Computed values

| formula | method | remark | result |
|---|---|---|---|
| free-standing 2H-WTe2 monolayer with Ta at the W site | rev-vdW-DF2 | - | equilibrium charge state at midgap -1 e |
| O_ad on free-standing ML 2H-WSe2 | r2SCAN+rVV10 | - | equilibrium charge state at midgap 0.00 e |
| free-standing 2H-MoS2 monolayer with O at the S site | dielectric-dependent range-separated hybrid r2SCAN | - | equilibrium charge state at midgap 0.00 e; sole stable charge state 0.00 e |
| vacancy of P beside a vacancy of P across the layer in free-standing monolayer phosphorene | r2SCAN+rVV10 | - | equilibrium charge state at midgap 0.00 e |
| Bi_ads on free-standing monolayer penta-PdSe2 | dielectric-dependent range-separated hybrid r2SCAN | - | equilibrium charge state at midgap 0.00 e; stable charge state, max. 1 e; minimum stable charge state -1 e |
| vacancy of Se beside a vacancy of Se across the layer in free-standing monolayer 2H-MoSe2 | HSE06 | - | equilibrium charge state at midgap 0.00 e; stable charge state, max. 0.00 e; minimum stable charge state -1 e |
| in-plane N_S + V_S pair in a suspended 2H-WS2 monolayer | r2SCAN+rVV10 | - | equilibrium charge state at midgap -1 e |
| free-standing 2H-MoTe2 monolayer with Mn at the Mo site | HSE06 | - | equilibrium charge state at midgap 0.00 e; stable charge state, max. 1 e; minimum stable charge state -1 e |
| O on B's site beside an adatom of H in free-standing monolayer h-BN | dielectric-dependent range-separated hybrid r2SCAN | - | equilibrium charge state at midgap 0.00 e; stable charge state, max. 1 e; minimum stable charge state -1 e |
| fluorine adatom on a single layer of InSe in vacuum, with no substrate | rev-vdW-DF2 | - | equilibrium charge state at midgap 1 e |
| Pt interstitial inside the layer of free-standing monolayer 1T-PtSe2 | HSE06 | - | equilibrium charge state at midgap 0.00 e; stable charge state, max. 1 e; minimum stable charge state -1 e |
| an adatom of F on the Se face on free-standing monolayer MoSSe (Janus 2H) | r2SCAN+rVV10 | - | equilibrium charge state at midgap -1 e |
| Hf-site Ti in free-standing 1T-HfS2 single layer | r2SCAN+rVV10 | - | equilibrium charge state at midgap 0.00 e |
| Se-site C in free-standing 1T-HfSe2 single layer | dielectric-dependent range-separated hybrid r2SCAN | a charge is only barely stable | equilibrium charge state at midgap -2 e; stable charge state, max. 2 e; minimum stable charge state -2 e |
| S on Ga's site in free-standing monolayer GaS | rev-vdW-DF2 | a further charge may be stable | equilibrium charge state at midgap -1 e |
| Zr-site Re in free-standing 1T-ZrSe2 single layer | HSE06 | a charge is only barely stable | equilibrium charge state at midgap 0.00 e; stable charge state, max. 0.00 e; minimum stable charge state -1 e |
| Cl on Zr's site in free-standing monolayer ZrNCl (β) | rev-vdW-DF2 | - | equilibrium charge state at midgap -1 e |
| Re substitutional at the Ti site of freestanding single-layer TiS3 | HSE06 | - | equilibrium charge state at midgap 1 e; stable charge state, max. 1 e; minimum stable charge state 0.00 e |
| Sb on Sn's site in free-standing monolayer SnS (puckered) | rev-vdW-DF2 | - | equilibrium charge state at midgap 1 e |